According to r2SCAN ΔSCF, Pb on Zr's site in monoclinic ZrO2 in P21/c (charge 0, atom: Zr with 7 O at 2.05 to 2.28 Å, 3.5 Å from the defect) (remark: such values missed their lab check, which had only other elements) has an EB(Zr 3d) − EB(Zr 3d, perfect crystal) of -0.08 eV, a Zr 3d BE shift due to initial-state effects, relative to the perfect lattice of -0.08 eV and a final-state contribution to the Zr 3d core-level shift relative to the perfect crystal of 0.00 eV.